Calculated properties

With DFT (PBEsol), we obtain for Na<sub>2</sub>RuO<sub>2</sub>Cl<sub>4</sub> in I4/mmm, no. 139 a cell volume per atom of 19.6 A^3/atom.

Calculations on TaPtGa in P6<sub>3</sub>/mmc, no. 194 with DFT (LDA) yield a cell volume per atom of 15.2 A^3/atom.